[LDA] HgPNI2 in Amm2, at 4 GPa: hole conductivity effective mass (directional harmonic mean) = 0.638 m0
[PBEsol] ordered PbZr0.5Ti0.5O3 in I4mm, no. 107, (001) plane strained biaxially by -1%: hole conductivity effective mass (directional harmonic mean) = 0.484 m0, E_strain = 1.807 meV atom⁻¹, average in-plane stress (σ_xx + σ_yy)/2 (tensile > 0) = -2.053 GPa
[r²SCAN] Cu2HgBr4 in I-42m: hole conductivity effective mass (directional harmonic mean) = 0.545 m0, modulus of rigidity (Hill average) = 6.46 GPa, Young's modulus (Voigt–Reuss–Hill average) = 17.48 GPa, C11 = 27.81 GPa, C12 = 21.11 GPa
[PBE] NaAg4Br5 in C2/m, no. 12, +2.4% biaxial strain parallel to (001), zero out-of-plane strain (remark: doubtful): hole conductivity effective mass (directional harmonic mean) = 0.798 m0
[AM05] SnSi5Ge6 in C2, no. 5: hole conductivity effective mass (directional harmonic mean) = 0.120 m0
[PBE] SnGeO4 in P21/c, +3% biaxial strain in the (001) plane: hole conductivity effective mass (directional harmonic mean) = 1.817 m0, average in-plane stress (σ_xx + σ_yy)/2 (tensile > 0) = 7.316 GPa
[GLLB-SC] PbSnSSe in Pm, -1% biaxial strain in the (001) plane: hole conductivity effective mass (directional harmonic mean) = 0.587 m0
[revTPSS] MgSn3O4 in P4mm: hole conductivity effective mass (directional harmonic mean) = 0.893 m0
[PBE] GeSi2O6 in C222, no. 21 (remark: doubtful): hole conductivity effective mass (directional harmonic mean) = 3.040 m0
[PBEsol] ordered In0.8Al0.2P in R3m, no. 160: hole conductivity effective mass (directional harmonic mean) = 0.172 m0
[LDA] ordered Ba0.5Ca0.5TiO3 in Amm2, no. 38, (001) plane strained biaxially by -1%: hole conductivity effective mass (directional harmonic mean) = 1.285 m0
[rVV10] ordered W0.5Mo0.5Te0.5Se1.5 in P1, no. 1, uniaxial [001] strain of +2% (remark: doubtful: it relaxed to a cell whose proportions differ from the given one's by over 8%): hole conductivity effective mass (directional harmonic mean) = 1.017 m0, E_strain = 3.804 meV atom⁻¹, tension-positive uniaxial stress = 2.650 GPa
[GLLB-SC] PbCd5S2Se4 in Cm, no. 8, uniaxial [010] strain of +0.75% (remark: doubtful): hole conductivity effective mass (directional harmonic mean) = 1.054 m0
[LDA] GaAl2B3N6 in P-6m2, no. 187: hole conductivity effective mass (directional harmonic mean) = 0.540 m0
[PBE] Pb2HfTiO6 in Pmm2 (remark: doubtful): hole conductivity effective mass (directional harmonic mean) = 0.553 m0
[PBE] CsCu2Cl3 in Cmcm, no. 63, keeping the CsCu2Br3 lattice (remark: doubtful): hole conductivity effective mass (directional harmonic mean) = 5.135 m0
[PBEsol] Hf3Si3N8 in Pm, no. 6 (remark: doubtful): hole conductivity effective mass (directional harmonic mean) = 1.546 m0
[PBE] Ga5AlN6 in Cm, no. 8, (001) plane strained biaxially by -3%: hole conductivity effective mass (directional harmonic mean) = 0.472 m0, E_strain = 23.86 meV atom⁻¹, average in-plane stress (σ_xx + σ_yy)/2 (tensile > 0) = -11.30 GPa
[r²SCAN] ordered Cd0.75Zn0.25Se in P21, no. 4, uniaxial [001] strain of +1.5%: hole conductivity effective mass (directional harmonic mean) = 0.282 m0, E_strain = 0.843 meV atom⁻¹, tension-positive uniaxial stress = 0.721 GPa
[PBE] ordered Sc0.5In0.5N in R-3m, no. 166: hole conductivity effective mass (directional harmonic mean) = 0.419 m0, modulus of rigidity (Hill average) = 100.4 GPa, Young's modulus (Voigt–Reuss–Hill average) = 253.9 GPa, C11 = 355.9 GPa, C12 = 103.6 GPa
[rev-vdW-DF2] paraelectric antimony sulfide iodide, uniaxial [010] strain of +1.2% (remark: doubtful): hole conductivity effective mass (directional harmonic mean) = 0.550 m0
[rev-vdW-DF2] ScTaN2F2 in P-4m2, no. 115 (remark: doubtful): hole conductivity effective mass (directional harmonic mean) = 0.935 m0
[PBE] GaAlP2 in R3m: hole conductivity effective mass (directional harmonic mean) = 0.260 m0
[r2SCAN+rVV10] TiSiO4 in P2, at 5 GPa (remark: doubtful): hole conductivity effective mass (directional harmonic mean) = 3.001 m0
[mBJ] ordered Zr0.5Ti0.5O2 in P-4m2, no. 115, at 6 GPa (remark: doubtful): hole conductivity effective mass (directional harmonic mean) = 1.429 m0
[r²SCAN] PbAl2ZrO6 in R32, on the lattice of BaAl2ZrO6: hole conductivity effective mass (directional harmonic mean) = 1.404 m0
[PBEsol] ordered CaSe0.25Te0.75 in P-4m2, no. 115: hole conductivity effective mass (directional harmonic mean) = 1.097 m0
[PBE+D4] RbAgO in I4/mmm, no. 139 (remark: doubtful): hole conductivity effective mass (directional harmonic mean) = 3.221 m0
[PBE] cubic perovskite calcium titanium oxide (remark: doubtful): hole conductivity effective mass (directional harmonic mean) = 1.184 m0
[PBE] cubic BTO (remark: doubtful): hole conductivity effective mass (directional harmonic mean) = 1.179 m0
[r²SCAN] GaB4N5 in R3m, no. 160, +2% biaxial strain parallel to (10-10), zero out-of-plane strain: hole conductivity effective mass (directional harmonic mean) = 0.867 m0, E_strain = 13.82 meV atom⁻¹, average in-plane stress (σ_xx + σ_yy)/2 (tensile > 0) = 15.97 GPa
[PBE] ordered Mg0.375Zn0.625O in Imm2, no. 44, (010) plane strained biaxially by -0.75%: hole conductivity effective mass (directional harmonic mean) = 0.883 m0, E_strain = 1.007 meV atom⁻¹, average in-plane stress (σ_xx + σ_yy)/2 (tensile > 0) = -1.530 GPa